DFT results

Formula & Symmetry & System & Theory & Result \\
\hline
Y5Ir4Pd & P4/mmm & 193Ir Mössbauer spectrum & r²SCAN & ⟨δ⟩ relative to Ir metal 1.45 mm/s \\
Ca2PtBi & P4/mmm & - & r²SCAN+rVV10 & electric field gradient Vzz at Ca -0.64 ×10²¹ V/m²; Ca-site field-gradient asymmetry parameter 0.00; Ca quadrupolar coupling magnitude 0.627 MHz; highest pure quadrupole resonance frequency of calcium 0.134 MHz; electric field gradient Vzz at Bi -56.9 ×10²¹ V/m²; Bi-site field-gradient asymmetry parameter 0.00 \\
GdCu₂O₄ & I4₁/a & - & r²SCAN & hydrostatic pressure coefficient of the energy gap -4.8 meV/GPa; calculated hydrostatic deformation potential of the gap (dE_g/dlnV) 0.81 eV; calculated aV (lowest direct gap) 0.59 eV; slope of ln(magnetic moment) vs. ln(volume) 0.04; bulk modulus −V(∂P/∂V) 167 GPa \\
MnRhZn₄ & Immm & - & r²SCAN & bulk modulus B 132 GPa \\
YMg2Pt3 & P4/mmm & - & r²SCAN & Y 4d PDOS at EF (states/eV/Y atom) 0.36; Pt 5d PDOS at EF (states/eV/Pt atom) 0.14 \\
Zr₂Cr₃Fe & Amm2 & - & r²SCAN & Zr 4d PDOS at EF (states/eV/Zr atom) 0.80; Cr 3d PDOS at EF (states/eV/Cr atom) 0.73; Fe 3d PDOS at EF (states/eV/Fe atom) 0.64 \\
Ba₇In₁₀ & R-3m & - & r²SCAN & bulk modulus −V(∂P/∂V) 29.5 GPa \\
YMn5Al7 & Cm & - & r²SCAN & first-neighbor distance r(Mn–Mn) 2.51 Å; nearest-neighbour bond length d(Mn–Al) 2.54 Å; nearest-neighbour bond length d(Y–Al) 2.98 Å \\
CuC₆N₂H₄SCl & Ima2 & - & r²SCAN+rVV10 & in-plane electron effective mass 4.8 m0; me* (DOS) 4.9 m0; conduction band effective density of states Nc at 300 K 2.7e+20 cm⁻³; splitting between the lowest and second-lowest conduction bands 0.11 eV; hole effective mass 7.0 m0; hole eff. mass (in-plane) 4.8 m0 \\
Y₆SnSi₂Te₃ & C2/m & - & r²SCAN+rVV10 & C11 140 GPa; C12 21.3 GPa; C13 25.9 GPa; C22 111 GPa; C23 56.6 GPa; C33 108 GPa \\
VMn₂Zn & P4/mmm & - & r²SCAN & plasma frequency 4.49 eV; root-mean-square Fermi velocity 4.17 ×10⁵ m/s; λ × ρ0 12.4 ×10⁻¹⁶ Ω m²; minimum plasma energy ħω_p 3.49 eV; ωp,max 4.91 eV; best-axis ρλ 11.0 ×10⁻¹⁶ Ω m² \\
Ni3Sn4 & C2/m & - & r²SCAN & Im ε_inter at ħω = 0.5 eV 56; Im ε_inter at ħω = 0.75 eV 46; Im ε_inter at ħω = 1 eV 32; Im ε_inter at ħω = 1.25 eV 28; Im ε_inter at ħω = 1.5 eV 27; Im ε_inter at ħω = 2 eV 21 \\
ZrFe6Sn6 & P6/mmm & - & r²SCAN & (ρλ)_max (worst transport axis) 106 ×10⁻¹⁶ Ω m² \\
CuP₄Se₄I & Cmce & - & r²SCAN+rVV10 & average volume per atom 27 Å^3/atom \\
Co₇Si & Fm-3m & - & r²SCAN & C11 255 GPa; C12 180 GPa; C44 147 GPa \\
MgHf₂Zr₃ & P4/mmm & - & r²SCAN & Im ε_inter at ħω = 0.5 eV 72; Im ε_inter at ħω = 0.75 eV 55; Im ε_inter at ħω = 1 eV 44; Im ε_inter at ħω = 1.25 eV 33; Im ε_inter at ħω = 1.5 eV 28; Im ε_inter at ħω = 2 eV 21 \\